Computed values

- WO3 (P3): HSEsol formation energy per atom -2.15 eV/atom; vs experimental value: WO3 (P21/c): formation enthalpy = -201.45 kcal/mol, or -2.1839 eV/atom (298 K, yellow form)
- CaWO4 (I41/a): DFT-HSE06 formation energy per atom -2.67 eV/atom; vs experimental value: formation enthalpy = -1640.2 kJ/mol (tetragonal, 298 K)
- Fe2Ni (Cmcm): DFT-r2SCAN formation energy per atom -0.04 eV/atom
- CsGaTe2 (C2/c): r2SCAN+rVV10 formation energy per atom -0.86 eV/atom
- cubic Sc₄C₃ (#220): DFT-r2SCAN formation energy per atom -0.64 eV/atom
- triclinic Cs₇Li₄TlTa₄O₁₆ (#1): r2SCANh formation energy per atom -2.45 eV/atom
- monoclinic silicon phosphide (#6): DFT-r2SCAN formation energy per atom -0.12 eV/atom; vs experimental value: SiP (Cmc21): formation enthalpy = -61.9 kJ/mol (298 K)
- La2HAsO2 (Cmcm): r2SCAN+D4 formation energy per atom -2.50 eV/atom
- KMn4GeAs2 (P4/mmm): DFT-r2SCAN formation energy per atom -0.44 eV/atom
- Y2O2(O2) (C2/m): DFT-r2SCAN formation energy per atom -3.23 eV/atom
- orthorhombic GeOsS (#31): r2SCAN+rVV10 formation energy per atom -0.33 eV/atom
- orthorhombic KAl₃GeAs₂ (#40): DFT-HSE06 formation energy per atom -0.38 eV/atom